DFT-r2SCAN run on TiTa2Nb5C4 [P3m1] finished: density of states N(E) averaged over approximately EF ± 0.4 eV = 0.434 states/eV per atom
DFT-PBEsol run on monoclinic YSc2Ga3N6 [Cm] finished: hole effective mass mh* harmonically averaged over directions = 0.721 m_0
WC run on rhombohedral InScO3 [R32] (remark: doubtful: it includes the strain energy of another functional's geometry) finished: ΔEf = -2.6 eV atom⁻¹
GFN1-xTB (tight binding) run on monoclinic AlB5P6 [Cm], -1.6% strain applied along the [100] axis finished: theoretical Eg = 1.4 eV
PET-OMAD-S (machine-learned potential) run on Zn2SSe [P-4m2] finished: atomic volume = 21 A^3/atom
vdW-DF-cx run on LiZr2S4 [C2/m], -2.4% biaxial strain in the (100) plane finished: density of states N(E) averaged over approximately EF ± 0.2 eV = 0.305 states/eV per atom
DFT (LDA) run on MnFe2Ni3 [P4/mmm], +0.8% biaxial strain in the (001) plane finished: magnetic moment per atom = 0.9 μB per atom
GW (G0W0 from PBE) run on orthorhombic ordered Sn0.5Si0.5O2 [Cmmm], biaxial ε∥ = -1.2%, (010) plane finished: theoretical direct gap Eg,dir = 4.583 eV